Computed values

the Σ61 (954)[-111] symmetric tilt grain boundary in fcc Rh was studied in RPBE (remark: the same calculation in r2SCAN missed its lab check), where its excess energy of the grain boundary per unit area equals 1.224 J m-2.
Within r2SCAN, the Σ9(11 11 -1)/(-1-11)[1-10] asymmetric tilt grain boundary of fcc aluminum (remark: this method missed its lab check) is found to have an excess energy of the grain boundary per unit area of 0.612 J m-2 and a V_exc/A of 0.43 Å.
Within PBEsol, a Σ3 asymmetric tilt grain boundary joining (22-1) and (001) planes about a [1-10] tilt axis in CsCl-type IrAl (remark: not checked against measurements) is found to have an excess energy of the grain boundary per unit area of 1.038 J m-2.
Within r2SCAN, the Σ59 (7-13)[11-2] symmetric tilt grain boundary in rock-salt TiC (remark: not checked against measurements) is found to have an excess energy of the grain boundary per unit area of 2.437 J m-2 and an excess volume divided by interface area, δV of 0.31 Å.
the Σ33(118) STGB with tilt axis [1-10] in face-centred cubic Cu was studied in RPBE (remark: the same calculation in r2SCAN missed its lab check; a lower structure may exist; may depend on the cell's size), where its excess energy of the grain boundary per unit area equals 0.557 J m-2.
Within PBEsol, the asymmetric 64° grain boundary (-2 1 -15)/(6 -3 5) in D022 Al3Ti (remark: not checked against measurements) is found to have an excess energy of the grain boundary per unit area of 1.17 J m-2.
Within RPBE, the Σ3 (44-5)/(-2-27)[1-10] asymmetric tilt grain boundary in fcc Ir (remark: the same calculation in r2SCAN missed its lab check) is found to have an excess energy of the grain boundary per unit area of 1.319 J m-2.
Within r2SCAN, the Σ49 (853)[-111] symmetric tilt grain boundary in diamond-cubic Si (remark: not checked against measurements; a lower structure may exist; may depend on the cell's size) is found to have an excess energy of the grain boundary per unit area of 0.892 J m-2 and a V_exc/A of 0.10 Å.
Within PBEsol, the Σ17 (410)[001] symmetric tilt boundary of a diamond-cubic germanium bicrystal (remark: not checked against measurements) is found to have an excess energy of the grain boundary per unit area of 0.483 J m-2.
Within HSE06, the (111) symmetric tilt boundary about the [1-10] axis in rutile-phase TiO2 (remark: not checked against measurements; may depend on the cell's size) is found to have an excess energy of the grain boundary per unit area of 0.715 J m-2.
the Σ3(77-8)/(-1-14)[1-10] asymmetric tilt boundary of body-centered cubic molybdenum was studied in r2SCAN (remark: this method missed its lab check), where its excess energy of the grain boundary per unit area equals 0.998 J m-2 and its V_exc/A equals 0.10 Å.
Within RPBE, the Σ7 (21-30)[0001] symmetric tilt grain boundary in AlB2-type TiB2 (remark: not checked against measurements) is found to have an excess energy of the grain boundary per unit area of 2.606 J m-2.
Within RPBE, the Σ17 (334)[1-10] symmetric tilt grain boundary in rock-salt TiN (remark: not checked against measurements) is found to have an excess energy of the grain boundary per unit area of 2.006 J m-2.
Within r2SCAN, the WC(11-25) twin GB (WC prototype) (remark: not checked against measurements) is found to have an excess energy of the grain boundary per unit area of 3.924 J m-2 and a V_exc/A of 0.22 Å.
Within PBEsol, the twin boundary on (211) in the C54 phase of TiSi2 (with a the shortest axis and c the longest) (remark: not checked against measurements) is found to have an excess energy of the grain boundary per unit area of 1.681 J m-2.
the asymmetric 48.6° grain boundary (2 -5 0)/(-14 -1 8) (Σ87) in CsCl-type RuAl was studied in RPBE (remark: not checked against measurements), where its excess energy of the grain boundary per unit area equals 1.66 J m-2.
the Σ37 (43-70)[0001] symmetric tilt grain boundary in hcp Ru was studied in RPBE (remark: the same calculation in r2SCAN missed its lab check; may depend on the cell's size), where its excess energy of the grain boundary per unit area equals 1.271 J m-2.
the asymmetric 35.4° grain boundary (1 -4 1)/(-11 -4 5) (Σ27) in bcc W was studied in r2SCAN (remark: not checked against measurements), where its excess energy of the grain boundary per unit area equals 2.85 J m-2.
Within RPBE, the (11-23) twin boundary of WC-structured TaN (remark: not checked against measurements) is found to have an excess energy of the grain boundary per unit area of 2.358 J m-2.
the Σ3 (110) twist grain boundary in bcc Ta was studied in RPBE (remark: the same calculation in r2SCAN missed its lab check), where its excess energy of the grain boundary per unit area equals 0.258 J m-2.
Within r2SCAN, the (109)[010] symmetric tilt grain boundary in C11b WSi2 (remark: not checked against measurements) is found to have an excess energy of the grain boundary per unit area of 2.084 J m-2 and a V_exc/A of 0.26 Å.
Within PBEsol, the Σ17(223)[1-10] STGB in rocksalt TaC (remark: not checked against measurements) is found to have an excess energy of the grain boundary per unit area of 2.299 J m-2.
the Σ9 (114)[1-10] symmetric tilt grain boundary in rock-salt ZrN was studied in PBEsol (remark: not checked against measurements), where its excess energy of the grain boundary per unit area equals 2.710 J m-2.
the asymmetric 76° grain boundary (-1 -5 2)/(-1 1 0) in C49 ZrSi2 was studied in r2SCAN (remark: not checked against measurements), where its excess energy of the grain boundary per unit area equals 1.23 J m-2.